Calculated properties

With r2SCAN, we obtain for L21 InZrNi₂ (remark: metallic, and in good metals electrons carry most of the heat) an electronic thermal conductivity from the Wiedemann–Franz law at 300 K of 16 W/m-K, a B/G ratio of 2.62, a longitudinal sound velocity of 5.16 km s⁻¹, a transverse elastic wave velocity vt of 2.60 km s⁻¹, an average acoustic velocity of 2.91 km s⁻¹, a ΘD of 349 K and a minimum phonon thermal conductivity of 0.93 W/m-K.
Calculations on Ga₂Hf (I4₁/amd) with r2SCAN (remark: metallic, and in good metals electrons carry most of the heat) yield an electronic thermal conductivity from the Wiedemann–Franz law at 300 K of 31 W/m-K, a B/G ratio of 1.60, a longitudinal sound velocity of 4.53 km s⁻¹, a transverse elastic wave velocity vt of 2.65 km s⁻¹, an average acoustic velocity of 2.94 km s⁻¹, a ΘD of 339 K and a minimum phonon thermal conductivity of 0.82 W/m-K.
With r2SCAN, we obtain for AlZr₂Si₂ (Immm) (remark: metallic, and in good metals electrons carry most of the heat) an electronic thermal conductivity from the Wiedemann–Franz law at 300 K of 32 W/m-K, a B/G ratio of 1.63, a longitudinal sound velocity of 7.03 km s⁻¹, a transverse elastic wave velocity vt of 4.08 km s⁻¹, an average acoustic velocity of 4.53 km s⁻¹, a ΘD of 523 K and a minimum phonon thermal conductivity of 1.3 W/m-K.
Calculations on MnCo2Al3 (P4/mmm) with r2SCAN (remark: metallic, and in good metals electrons carry most of the heat) yield a PBEsol Wiedemann-Franz electronic thermal conductivity κel at 300 K of 49 W/m-K, a B/G ratio of 1.22, a longitudinal sound velocity of 6.84 km s⁻¹, a transverse elastic wave velocity vt of 4.29 km s⁻¹, an average acoustic velocity of 4.72 km s⁻¹, a ΘD of 613 K and a minimum phonon thermal conductivity of 1.6 W/m-K.
Calculations on Zn₃AuMg₂ (R-3m) with r2SCAN (remark: metallic, and in good metals electrons carry most of the heat) yield an electronic thermal conductivity from the Wiedemann–Franz law at 300 K of 77 W/m-K, a B/G ratio of 1.73, a longitudinal sound velocity of 4.63 km s⁻¹, a transverse elastic wave velocity vt of 2.65 km s⁻¹, an average acoustic velocity of 2.94 km s⁻¹, a ΘD of 343 K and a minimum phonon thermal conductivity of 0.85 W/m-K.
With r2SCAN, we obtain for CuPtSc (Cmcm) (remark: metallic, and in good metals electrons carry most of the heat) an electronic thermal conductivity from the Wiedemann–Franz law at 300 K of 33 W/m-K, a B/G ratio of 3.06, a longitudinal sound velocity of 4.44 km s⁻¹, a transverse elastic wave velocity vt of 2.12 km s⁻¹, an average acoustic velocity of 2.38 km s⁻¹, a ΘD of 284 K and a minimum phonon thermal conductivity of 0.78 W/m-K.
With r2SCAN, we obtain for NiScSi (Pnma) (remark: metallic, and in good metals electrons carry most of the heat) an electronic thermal conductivity from the Wiedemann–Franz law at 300 K of 20 W/m-K, a B/G ratio of 1.81, a longitudinal sound velocity of 7.06 km s⁻¹, a transverse elastic wave velocity vt of 3.98 km s⁻¹, an average acoustic velocity of 4.43 km s⁻¹, a ΘD of 538 K and a minimum phonon thermal conductivity of 1.4 W/m-K.
With r2SCAN, we obtain for InRhRuSc (Pmmm) (remark: metallic, and in good metals electrons carry most of the heat) an electronic thermal conductivity from the Wiedemann–Franz law at 300 K of 86 W/m-K, a B/G ratio of 2.24, a longitudinal sound velocity of 5.37 km s⁻¹, a transverse elastic wave velocity vt of 2.84 km s⁻¹, an average acoustic velocity of 3.17 km s⁻¹, a ΘD of 373 K and a minimum phonon thermal conductivity of 0.96 W/m-K.